First-principles data

transition-state theory on r2SCAN+rVV10 run on pristine Ru(0001), reaction Hf(NMe2)4 → C8H23HfN4* + H* (by C-H scission; Hf(NMe2)4 = tetrakis(dimethylamido)hafnium) at a full inhibitor layer of 1-hexene (bound by BuCHCH2 → C6H11* + ½ H2; 4.4 per nm²), 1.57 nm² slab cell, gas phase at 10 Pa (remark: not checked against measurements; the inhibitors move aside, over an unknown barrier; with estimated vibrations) finished: Arrhenius activation energy of the reaction from the adsorbed state (250 °C) = 2.22 eV, log10 of the prefactor of the reaction from the adsorbed state in s⁻¹ (250 °C) = 8.6, log10 of the rate constant of the reaction from the adsorbed state in s⁻¹ (250 °C) = -12.7, log10 of the reverse rate constant in s⁻¹ (250 °C) = 5.2, log10 of the reaction probability per collision (250 °C) = -25.9
optB88-vdW//r2SCAN+rVV10 run on amorphous HfO2 with 6.7 OH/nm², H2O adsorbed on a full inhibitor layer of 1,2,4-triazole (bound by triazole + OH* → C2H2N3* + H2O; 4.2 per nm²), surface cell area 1.19 nm² (remark: r2SCAN+rVV10 missed its lab check on layers' densities and losses; one patch of a glass that a learned potential made) finished: molecular adsorption energy (negative if bound) = -0.92 eV
transition-state theory on optB88-vdW//r2SCAN+rVV10 run on TiN(100) (clean surface), MoO2Cl2 adsorbed on a full inhibitor layer of pyrrole (bound by pyrrole → C4H4N* + ½ H2; 3.9 per nm²), less one molecule per cell,, surface cell area 1.78 nm² (remark: not checked against measurements; with estimated vibrations) finished: Arrhenius activation energy of molecular desorption (400 °C) = 3.25 eV, log10 of the rate constant of molecular desorption in s⁻¹ (250 °C) = -12.2, log10 of the rate constant of molecular desorption in s⁻¹ (400 °C) = -5.2, log10 of the rate constant of molecular desorption in s⁻¹ (550 °C) = -0.8
r2SCAN+rVV10 run on pristine Cu(111), reaction Ru(EtCp)(dmpd) → C14H19Ru* + H* (by C-H scission; Ru(EtCp)(dmpd) = (2,4-dimethylpentadienyl)(ethylcyclopentadienyl)ruthenium) at a full inhibitor layer of butanethiol (bound by BuSH → C4H9S* + ½ H2; 6.1 per nm²), less one molecule per cell,, surface cell area 1.48 nm² (remark: an unconfirmed saddle) finished: Bader charge of the reacting C atom at the transition state = -0.03 e, Bader charge of the reacting H atom at the transition state = -0.15 e
transition-state theory on optB88-vdW//r2SCAN+rVV10 run on non-crystalline Ta2O5 with 4.7 OH nm⁻², on which O-H* + MoOF4 → O-MoOF3* + HF has taken place, reaction MoOF3* + H2 → MoHOF2* + HF, 1.27 nm² slab cell, gas phase at 10 Pa (remark: not checked against measurements; an unconfirmed saddle; one patch of a glass that a learned potential made; the precursor's own reaction is doubtful; the slab has a lower form; with estimated vibrations) finished: Arrhenius activation energy of the reaction from the adsorbed state (250 °C) = 1.27 eV, log10 of the rate constant of the reaction from the adsorbed state in s⁻¹ (250 °C) = -1.1, log10 of the reaction probability per collision (250 °C) = -15.2
transition-state theory on rev-vdW-DF2//r2SCAN+rVV10 run on model SiOCH: methylated a-SiO2, 2.8 Si-CH3 nm⁻², 1.4 OH nm⁻², reaction O-H* + Ni(dmap)2 → O-Ni(dmap)* + Hdmap (Ni(dmap)2 = bis(1-dimethylamino-2-propoxo)nickel) at a full inhibitor layer of (dimethylamino)trimethylsilane (bound by SiMe3(NMe2) + H* → SiC3H9* + C2H7N; 0.7 per nm²), 1.45 nm² slab cell, gas phase at 10 Pa (remark: not checked against measurements; an unconfirmed saddle; one patch of a glass that a learned potential made; the slab may have a lower form; with estimated vibrations) finished: Arrhenius activation energy of the reaction from the adsorbed state (250 °C) = 1.16 eV, log10 of the rate constant of the reaction from the adsorbed state in s⁻¹ (250 °C) = 3.1, log10 of the reverse rate constant in s⁻¹ (250 °C) = 10.3, log10 of the reaction probability per collision (250 °C) = -9.9
transition-state theory on r2SCAN+rVV10 run on (2×1) oxygen-covered W(110) surface (½ ML in threefold sites), reaction MoO2Cl2 → MoO2Cl* + Cl* at a full inhibitor layer of aniline (bound by aniline → C6H6N* + ½ H2; 3.5 per nm²), less one molecule per cell,, 1.70 nm² slab cell, gas phase at 10 Pa (remark: not checked against measurements; an unconfirmed saddle; the product can fall back, so it assumes a further step that takes 1 s; with estimated vibrations) finished: log10 of the net rate per site in s⁻¹, ignoring competing reactions (250 °C) = -3.7, log10 of the net rate per site in s⁻¹, ignoring competing reactions (400 °C) = -2.8, log10 of the net rate per site in s⁻¹, ignoring competing reactions (550 °C) = -2.2